Calculations on the $\mathrm{S_{O}}$ defect in CuO (cupric oxide) (space group P4$_{2}$/mmc, no. 131) (1/16 substitution) with r2SCAN meta-GGA yield a lattice constant a of 2.928 Å, a c-axis lattice parameter of 5.180 Å, an average of the 4 shortest interatomic distances from the doping site of 2.154 Å and a change in average atomic volume of 3.456 %. With HSE06 hybrid DFT, we obtain for Ti2VO6 (space group Pnnm) a net spin moment of 0.11 μB per atom. With r2SCAN+D3(BJ)-ATM+SOC, we obtain for Ta (tantalum) (space group Im$\bar{3}$m, no. 229) a DOS within ~0.4 eV of E$_{F}$ of 1.310 states/eV per atom. Calculations on the $\mathrm{Zn_{Cd}}$ defect in CuCd$_{2}$GaTe$_{4}$ (space group I$\bar{4}$2m, no. 121) (1/8 substitution) with vdW-DF2 yield a theoretical widest DOS gap near the Fermi level E$_{F}$ of 0.223 eV and a theoretical HOMO-LUMO gap of 0.223 eV. With HSE06 hybrid DFT, we obtain for a (010) slab of La$_{2}$PtSi$_{2}$ (space group C2/m, no. 12) (d$_{slab}$ = 4.3 Å) a DOS within ~0.2 eV of E$_{F}$ of 0.601 states/eV per atom. Calculations on a (0001) film of BaPb3 (about 14 Å thick) with HISS yield a DOS within ~0.2 eV of E$_{F}$ of 0.348 states/eV per atom. Calculations on the $\mathrm{V_{Sr}}$[0] defect in SrCa$_{6}$Mg$_{2}$ (space group P4/mmm, no. 123) (relative to the pure elements, supercell of 36 atoms) with r2SCAN+SOC (remark: doubtful: it includes the strain energy of another functional's geometry) yield an energy of formation of 2.16 eV. With PET-OMat-S (machine-learned potential), we obtain for a neutral Ni interstitial in Ni (space group Fm-3m) (27-atom cell, from the pure elements) an energy of formation of 5.66 eV. Calculations on the (100) surface of Na4InBr5 (space group I4/m) (9.6 Å film) with sX-LDA yield a conduction band minimum below the vacuum level of 2.17 eV. With HSE06 hybrid DFT, we obtain for a (100) slab of CaPtAuAl$_{2}$ (space group P4/nmm, no. 129) (d$_{slab}$ = 8.6 Å) an E$_{vac}$ − E$_{F}$ of 3.86 eV. Calculations on the $\mathrm{La_{Sr}}$[0] defect in SrLaCuTe$_{3}$ (space group P$\bar{1}$, no. 2) (relative to the pure elements, supercell of 36 atoms) with r2SCAN+D3(BJ) (remark: doubtful: it includes the strain energy of another functional's geometry) yield an energy of formation of 0.38 eV. Calculations on HfPtNiZn (space group I$\bar{4}$m2, no. 119) with DFT-LDA yield a DOS within ~0.2 eV of E$_{F}$ of 0.438 states/eV per atom and a ⟨v$_{F}$⟩ of 2.698 10⁵ m/s. Calculations on the $\mathrm{Pb_{Sr}}$ defect in infinite-layer SrCuO$_{2}$ (1/8 substitution) with r2SCAN meta-GGA yield an energy of substitution of 4.36 eV. With DFT-LDA, we obtain for a (100) slab of Zr$_{3}$Al$_{2}$ (space group P4$_{2}$/mnm, no. 136) (d$_{slab}$ = 7.6 Å) (remark: doubtful: it includes the strain energy of another functional's geometry) a surface energy per unit area of 2.12 J/m^2. Calculations on the $\mathrm{V_{Se}}$[0] defect in PtSeTe (space group P$\bar{3}$m1, no. 164) (24-atom simulation cell) with r2SCAN+D3(BJ) yield an average outward displacement of the defect's nearest neighbors of 0.121 Å and a largest host-atom relaxation distance of 0.258 Å. Calculations on S substituting for O (site 1 of 3) in LiBa5Nb4O15 (space group R-3m) (1 in 15) with r2SCAN meta-GGA yield a lattice constant a of 5.891 Å, a c-axis lattice parameter of 36.25 Å, an average of the 2 shortest interatomic distances from the doping site of 2.405 Å and a change in average atomic volume of 5.190 %.